DFT results

When a C atom (bonded to 2 H and 2 C; one of 2 alike) of intact adsorbed BuNH2 on (2×2)-O_hcp/Ru(0001) at θ_O = 0.25 (adsorbed at an areal density of 0.99/nm²) is calculated with r2SCAN ΔSCF on r2SCAN+rVV10 geometries (remark: not checked against measurements), the initial-state part of the C 1s shift (relative to C bonded to 2 H and 2 C in gaseous BuNH2, 1.52 and 1.52 Å from its heavy neighbours, after adding the adsorbate-free surface's work function) is 0.97 eV.